Simulation summary

Ge(110):F (1 F per top Ge), etch step (*Ge)(*GeF)GeF2 + HCl(g) → (*Ge)GeClF2 + *GeHF (HCl breaking the Ge-Ge chain bond; once the site has reacted with 1 F2), supercell cross-section 1.36 nm² by HSE06-D3(BJ)//r2SCAN+rVV10 (remark: not checked against measurements) → adsorption energy before reaction (negative if bound) -0.33 eV, reaction energy (from the separated reactants to the product) -0.21 eV, reaction energy (from the separated reactants to the product, at the best site found) -0.29 eV
alpha-cristobalite SiO2 (101) surface, single silanol coverage 4.9 /nm², reaction O-Co(C5H5)* + NH3 → O-Co(NH2)* + CpH (co-reactant's ligand exchange; following O-H* + CoCp2 → O-Co(C5H5)* + CpH; the grafted Co is bonded to one O and one OH of the surface), periodic surface cell, 1.63 nm² by ωB97M-V//r2SCAN+rVV10 (remark: not checked against measurements; its electronic state is in doubt; the reference surface isn't in its lowest form) → adsorption energy before reaction (negative if bound) -1.27 eV, reaction energy (from the separated reactants to the separated products) 0.95 eV, reaction energy (from the separated reactants to the separated products, at the best site found) 0.49 eV, reaction energy (from the separated reactants to the adsorbed products, before desorption) 0.47 eV